Computed values

Within ωB97M-V//ωB97X-D3(BJ), the gas-phase reaction Si(CH3)3(NHSi(CH3)3) + SiCl(OSiH3)3 → SiCl(CH3)3 + Si(CH3)3(NHSi(OSiH3)3) (second reactant: a molecular model of a chloride; surface modeled: silica) (remark: not checked against measurements) is found to have a ΔrG(100 °C, 1 bar) of -26.6 kJ/mol, a ΔrG(200 °C, 1 bar) of -25.2 kJ/mol, a ΔrG(300 °C, 1 bar) of -23.9 kJ/mol and a ΔrG(400 °C, 1 bar) of -22.6 kJ/mol.